Calculated properties

DFT (r2SCAN) predicts that hexagonal PrNiAs (space group #194) (remark: 4f moments left out) has a total magnetic moment per atom of 0.00 μB per atom.
DFT (r2SCAN) gives the (111) surface of LaIn3 (space group Pm-3m) a specific surface energy of 0.74 J m-2.
DFT (r2SCAN) predicts that the (110) facet of cubic Y4PtAl (space group #216) has a specific surface energy of 1.25 J m-2.
DFT (r2SCAN) predicts that rhombohedral Rb2TiTeO6 (space group #146) has a mass per unit volume of 4.62 g/cm³, an E_hull (compound itself excluded from the hull) of 9 meV/atom and a cohesive energy per atom of 4.62 eV per atom.
r2SCAN+D4 predicts that triclinic Te2O3F2 (space group #2) has a modulus of rigidity of 23 GPa and a modulus of elasticity in tension of 54 GPa.
DFT (r2SCAN) predicts that the (100) facet of orthorhombic CaTi2SnO6 (space group #38) has a specific surface energy of 0.96 J m-2.
DFT (r2SCAN) predicts that orthorhombic La3Ni4Ge4 (space group #71) has a modulus of rigidity of 34 GPa and a modulus of elasticity in tension of 92 GPa.
r2SCAN, harmonic predicts that foordite (tin niobate) (element: Sn) has a r2SCAN rms vibrational amplitude of Sn per Cartesian direction at 298 K of 0.098 Å.
Boltzmann equation in r2SCAN, with Ge's mass set to 47.9 gives monoclinic Ca2Ge3O8 (space group #12) (temperature: 300, mass of: Ge, mass: 47.9) a wave-like tunneling fraction of the lattice thermal conductivity at 300 K from the Boltzmann transport equation in r2SCAN with the mass of one element altered of 6.88 %, a four-phonon contribution to the total scattering rate of heat-carrying phonons at 300 K with one element's mass modified (BTE, r2SCAN) of 6.5 %, a phonon mean free path at 50% cumulative lattice thermal conductivity at 300 K (BTE, r2SCAN, one element's mass changed) of 37.5 nm, a r2SCAN phonon thermal conductivity in the a direction at 300 K from Boltzmann transport theory with one element's mass artificially altered of 7.75 W/m·K, a b-axis lattice thermal conductivity at 300 K (BTE, r2SCAN) with the atomic mass of one element changed of 6.27 W/m·K and a c-axis lattice thermal conductivity at 300 K from the Boltzmann transport equation in r2SCAN with the atomic mass of one element altered of 10.42 W/m·K.
DFT (r2SCAN) gives orthorhombic Pb5ZrTi4O15 (PZT 20/80) (space group #35) a calculated band-gap energy of 2.30 eV.
DFT (r2SCAN) gives the (102) surface of SmNi2As2 (space group I4/mmm) (no spin) a workfunction of 4.30 eV.
r2SCAN+U gives monoclinic Ti2V2O7 (space group #12) a calculated band-gap energy of 1.49 eV.
hybrid DFT (HSE06) predicts that Sm3GaO6 (space group Cmc21) has a formation energy of -3.21 eV per atom.
DFT (r2SCAN) predicts that the (0001) facet of hexagonal LiCuGe (space group #187) has a workfunction of 3.23 eV.
HSE06, on the structure from r2SCAN+rVV10 gives CdAlAsSe (space group R3m) a high-frequency dielectric constant (HSE06) of 7.19.
r2SCAN, from the Fermi surface gives Li3Ni4Cu (space group Pmna) a direction-averaged plasma frequency of 3.66 eV.